DFT results

Calculations on Ru(acac)2(CO)2 adsorbed on Ru(0001) precovered with 7.5 O per nm² (1.59 nm² cell, acac: acetylacetonate) with rev-vdW-DF2 (remark: this method missed its lab check on clean surfaces) yield an adsorption energy (negative if bound) of -1.96 eV and a change in adsorption energy from the clean surface (positive if weaker) of 0.92 eV.
With HSE06, we obtain for a Ru_Ti center in rhombohedral BaTiO₃ a distance from the Ru atom to its nearest neighbour, O (charge +1) of 1.89 Å, a displacement of the Ru atom from the lattice site (charge +1) of 0.16 Å, a distance from the Ru atom to its nearest neighbour, O (charge 0) of 1.88 Å, a displacement of the Ru atom from the lattice site (charge 0) of 0.16 Å, a distance from the Ru atom to its nearest neighbour, O (charge -1) of 2.03 Å and a displacement of the Ru atom from the lattice site (charge -1) of 0.27 Å.